| formula | space group | case | functional | remark | result |
|---|---|---|---|---|---|
| tetragonal Zn₂Ni₄Mn₂C | I4/mmm | - | r2SCAN | metallic, and in good metals electrons carry most of the heat | ratio of bulk modulus to shear modulus 1.94; longitudinal wave speed c_L 5.92 km/s; transverse speed of sound 3.27 km/s; mean sound speed 3.64 km/s; Debye characteristic temperature 483 K; lower limit of lattice thermal conductivity 1.4 W/(m K) |
| orthorhombic SnBa₃O | Imma | 119Sn nuclear gamma resonance (NGR) spectrum | r2SCAN+rVV10 | - | Sn Mössbauer shift δ (w.r.t. CaSnO₃ or SnO₂) 1.83 mm/s; electric quadrupole splitting at the tin nucleus -0.01 mm/s; V_zz(Sn) 0.135 ×10²¹ V/m²; η of the EFG at Sn 0.93 |